First-principles data

* ordered Hf0.5Zr0.5P [P-3m1, No. 164]: DFT (r2SCAN) Hf-site Vzz -8.43 ×10²¹ V/m², EFG asymmetry (Hf) 0.00, magnitude of e²qQ/h at the Hf site 687 MHz, maximum hafnium nuclear quadrupole resonance (NQR) frequency 147 MHz, Zr-site Vzz -3.07 ×10²¹ V/m², EFG asymmetry (Zr) 0.00